DFT results

1. polar orthorhombic (Pca21) HfO2 with La on 3.12% of the cation sites and P on 3.12% of the cation sites, stress-free, one quasi-random Hf30LaPO64 cell: r2SCAN+rVV10 O effective coordination number 3.2, mean bond length around O 2.091 Å
2. antipolar orthorhombic (Pbca) Hf0.5Zr0.5O2 doped with 18.8 cat.% Tb, charge-compensated by oxygen vacancies on 4.69% of the O sites, 0 GPa, Hf13Zr13Tb6O61 quasirandom supercell, single configuration: r2SCAN+rVV10 (remark: the antipolar phase is strongly distorted; a more distorted form of the stress-free antipolar phase is lower) O effective coordination number 3.4, mean bond length around O 2.159 Å